fully oxygen-covered TiN(111), with the O adatoms extending the N sublattice and a third of them carrying H, surface Ti atom (bonded to 2 O and 3 N, and to O of the adsorbate; 1.2 Å below the adsorbate-free surface's top heavy atom; one of 2 alike) beside reacted O3 (split into O (on Ti) and O2 (on Ti)), at a coverage of 1.08/nm²
functional: PBEsol ΔSCF on r2SCAN+rVV10 geometries
remark: its lab check passed, but had no case like this; an idealized termination; other products may be lower
XPS chemical shift of Ti 2p3/2 from the substrate component: 0.31 eV

clean C54-TiSi2(001) slab, surface Ti atom (bonded to 7 Si, and to O of the adsorbate; level with the adsorbate-free surface's top heavy atom) beside reacted O3 (split into 3 × O (on Si and Ti)), at a coverage of 0.64/nm²
functional: RPBE ΔSCF on r2SCAN+rVV10 geometries
remark: its lab check passed, but had no case like this; the thin slab distorts; the surface is metastable, as it has a lower form; other products may be lower
XPS chemical shift of Ti 2p3/2 from the substrate component: 0.84 eV

hydroxylated anatase TiO2(001) slab with 4.7 terminally bound OH per nm² of surface, Ti atom (in C6H18N3Ti; bonded to 3 N, and to O of the surface) of the adsorbed product of the step O-H* + Ti(NMe2)4 → O-Ti(NMe2)3* + HNMe2, at a coverage of 0.78/nm²
functional: r2SCAN ΔSCF on r2SCAN+rVV10 geometries
remark: its lab check passed, but had no case like this; the real surface's full reconstruction is left out; the product may have lower forms; less sure for a transition metal in a compound
XPS chemical shift of Ti 2p3/2 from the substrate component: -2.49 eV
initial-state contribution to the Ti 2p3/2 core-level shift relative to the substrate peak: -2.75 eV
screening component of the substrate-referenced titanium 2p3/2 binding-energy shift: 0.26 eV